Simulation summary

formula	space group	functional	result
orthorhombic Sc₂CuAuGa₂	Pmc2₁, #26	r²SCAN	mean bond length at the Au site for 10-fold coordination 2.841 angstrom
monoclinic HfLiAu₃Hg	Cm, #8	GGA-PBEsol	mean bond length at the Au site for 10-fold coordination 2.895 angstrom; mean bond length at the Li site for 10-fold coordination 2.848 angstrom